Simulation summary

gaseous Co(EtCp)(OH)⁺, singlet, cation of: (ethylcyclopentadienyl)(hydroxo)cobalt by r2SCAN-D4//ωB97X-D3(BJ) (remark: a ground state's spin is unsure) → relative electronic energy of the quintet (singlet = 0) 0.67 eV